Simulation summary

According to r2SCAN+rVV10, orthorhombic CsRb3Ni2O4 (cesium rubidium nickel oxide) (Amm2) has a volume of 22.9 Å³/atom.
According to HISS, orthorhombic CuSn4 intermetallic (Ccce) (uniaxial strain ε = +1% along [010]) has a volume of 23.9 Å³/atom.
According to r2SCAN+SOC, tetragonal BaAl2PtAu intermetallic (I4mm) has a volume of 22.3 Å³/atom.
According to DFT-HSE06, orthorhombic CdMgTe2 (cadmium magnesium telluride) (Pmm2) has a volume of 34.5 Å³/atom.